Calculated properties

According to PET-OMAD-S (machine-learned potential), trigonal Ga2CS (P3m1) has an elastic constant C44 of 35.98 GPa, a Poisson's ratio (Hill average) of 0.242, a longitudinal speed of sound in a polycrystal of 5.828 km/s, a transverse speed of sound in a polycrystal of 3.399 km/s and an elastic Debye temperature of 447.2 K.
According to PET-OMat-S (machine-learned potential), orthorhombic GeSi2 (Imma) (at 1.5 GPa) (remark: without LO-TO splitting) has a highest zone-center phonon frequency of 499 cm⁻¹.
According to GFN1-xTB (tight binding), monoclinic HfTi5C2N2 (C2) has a lowest optical phonon at the zone centre (negative if imaginary) of 109.9 cm⁻¹.
At the PBE level, antifluorite potassium sulphide (remark: without LO-TO splitting) shows a highest zone-center phonon frequency of 161 cm⁻¹.
At the rev-vdW-DF2 level, cubic Ga4C (P-43m) (remark: without LO-TO splitting) shows a highest zone-center phonon frequency of 436 cm⁻¹.
At the PBEsol level, orthorhombic Ba2CaNb3O9 (Cmmm) (-1% uniaxial deformation along [100]) shows a density of states within about 0.4 eV of the Fermi level of 0.236 states/eV per atom, an energy relative to the unstrained cell of 0.895 meV/atom and a uniaxial stress, positive in tension of -2.107 GPa.
According to PBEsol, GaIn3As4 (Pmm2) (remark: doubtful) has an elastic Debye temperature of 246.2 K.
According to PBEsol, In2Al2AsSb3 (Pmm2) (-0.8% biaxial strain in the (100) plane) has a mean electron effective mass of 0.05 electron masses.
At the SevenNet-l3i5 (machine-learned potential) level, tetragonal Hf3ZrS8 (P-42m) shows a volume of 20.8 Å³ per atom.
According to GW (G0W0@PBE), LaOCl (P4/nmm) has a theoretical band gap of 6.31 eV.
According to PBE+D3(BJ), CdCl2-type nickel(II) chloride ((0001) in-plane biaxial strain of -4.5%) (remark: without LO-TO splitting) has a highest zone-center phonon frequency of 272 cm⁻¹.
At the optB86b-vdW level, tetragonal Sr2ZrRuO6 (I4/m) shows a net magnetic moment of 0.20 μB per atom.